V3ZrSi4 (Pm, no. 6) was studied in PBE, where its mean density of states in a window of roughly ±0.2 eV centred on EF equals 0.798 states/eV per atom. Within LAK, Heusler InNi2Ti (biaxially strained by +1.5% in the (001) plane, cell otherwise fixed) is found to have a mean density of states in a window of roughly ±0.2 eV centred on EF of 0.833 states/eV per atom and a mean Fermi velocity ⟨vF⟩ of 2.969 10⁵ m/s.